AgCu7 (P-6m2), at 3 GPa by DFT (r2SCAN) → ΔV/V0 -2.251 %
SbPTe2S4 (P1), on the lattice of AsPTe2S4 by B3LYP → calculated minimum direct band gap 1.943 eV
ordered Ta1.5Nb0.5O5 (#1), -3% strain applied along the [100] axis by DFT (r2SCAN) → strain-induced change in total energy 6.047 meV atom⁻¹, uniaxial tensile stress (negative in compression) -5.071 GPa
MnFe6 (#12), +3% strain applied along the [010] axis by PBEsol+DMFT (remark: not the ground state) → maximum PM-phase persistent d-shell moment 0.719 μ_B, largest instantaneous d-shell magnetic moment 2.180 μ_B, quasiparticle mass enhancement 1.999
ZrCuAl (#74) by hybrid DFT (HSE06) (remark: doubtful: it includes the strain energy of another functional's geometry) → enthalpy of formation -0.44 eV per atom
alpha-O, -3% equibiaxial strain in (100) by DFT (LDA) → cell volume per atom 14.7 Å3/atom
ordered In0.6Al0.4Sb0.6As0.4 (#8) by revPBE0 → calculated bandgap energy 1.45 eV
Hf2Mn3Fe (#166) by DFT-PBEsol → N(E) within ~0.2 eV of EF 0.955 states/eV per atom, spin polarization ratio near the Fermi energy 7.06 %, largest local magnetic moment (spin contribution) 1.465 μ_B
AsS2 (Pa-3) by PET-OMat-S (machine-learned potential) (remark: doubtful: it includes the strain energy of another functional's geometry) → total energy with respect to the C2/m structure 280.2 meV atom⁻¹
Hf2ZrVO8 (#111) by DFT (r2SCAN) → largest local magnetic moment (spin contribution) 0.967 μ_B, median optical transition energy 8.101 eV
CrB-type ScSi, pressure: 4 GPa by MS1 → N(E) within ~0.2 eV of EF 0.473 states/eV per atom, average electron speed at the Fermi level 4.701 10⁵ m/s
MoCu5 (#65) by BEEF-vdW → N(E) within ~0.2 eV of EF 0.570 states/eV per atom
TiW2CrCo8 (#156) by DFT-PBEsol → N(E) within ~0.4 eV of EF 1.442 states/eV per atom, spin polarization ratio near the Fermi energy -5.67 %, largest local magnetic moment (spin contribution) 1.954 μ_B
8H-ZnS, +2.4% equibiaxial strain in (11-20) by DFT (LDA) → hole effective mass (harmonic mean over directions) 0.385 m_0; vs experiment: unstrained ZnS (phase not stated): hole mass = 0.59 m_e
Hf2TaSe4Te2 (#12), applied [010]–[001] shear of +0.75% by HSE06+D3(BJ) → calculated bandgap energy 0.00 eV
Cu5Zn4In (#123), +1.6% strain applied along the [110] axis by rev-vdW-DF2 → N(E) within ~0.2 eV of EF 0.233 states/eV per atom
BaRhBiO6 (#149) by MACE-MPA-0 (machine-learned potential) → cell volume per atom 17.1 Å3/atom
TaP (#109) by Hartree-Fock+SOC → cell volume per atom 16.4 Å3/atom
In2Al4As5Sb (#156), -0.5% equibiaxial strain in (0001) by hybrid DFT (HSE06) → calculated minimum direct band gap 1.157 eV, hole effective mass (harmonic mean over directions) 0.264 m_0, strain-induced change in total energy 0.607 meV atom⁻¹, average in-plane normal stress (+ tensile, − compressive) -0.743 GPa
SrAgAs (#194) by PET-MAD-S 1.6 (machine-learned potential) → enthalpy of formation -0.93 eV per atom
PbHg4Se2Te3 (#119) by PET-OMat-S (machine-learned potential) → cell volume per atom 36.5 Å3/atom
rock-salt ScSe (#225), -3% equibiaxial strain in (111) by hybrid DFT (HSE06) → calculated bandgap energy 0.00 eV
C4Cl3CoO4Pb (#146) by r2SCAN+rVV10 → electron effective mass m* 2.13 m_0
InPbSb (#186), +3% biaxial strain in (0001), no Poisson relaxation by DFT (r2SCAN) (remark: doubtful) → N(E) within ~0.2 eV of EF 0.330 states/eV per atom
PbBrCl (Cmmm) by HSE06@PBE → calculated bandgap energy 3.35 eV
PuRh3 (Pm-3m), +3.6% biaxial strain in the (111) plane by DFT (LDA) (remark: without LO-TO splitting) → top zone-centre optical mode 192 1/cm
RuO4 (#15), -1% equibiaxial strain in (100) by rev-vdW-DF2 → strain-induced change in total energy 0.591 meV atom⁻¹, average in-plane normal stress (+ tensile, − compressive) -0.275 GPa
ScMnAsO (#129), moments alternating up-down-up-down by SCAN+rVV10 → magnetic moment per atom 0.00 Bohr magnetons per atom
BaZnGe2O6 (#148) by DFT (r2SCAN) → bulk modulus B 112 GPa
B7AlAs2Sb6 (Pm) by PET-MAD-S 1.6 (machine-learned potential) → cell volume per atom 18.1 Å3/atom
Zr4RhGa (#124) by DFT (r2SCAN) → ρ_calc 7.380 g/cm³, ⟨dNN⟩ 2.788 Å, a-axis lattice constant 6.639 Å, unit-cell edge length c 5.488 Å, average of the 10 shortest interatomic distances from the Rh site 2.797 Å
Hg2CdO3 (#36) by SevenNet-l3i5 (machine-learned potential) → cell volume per atom 17.7 Å3/atom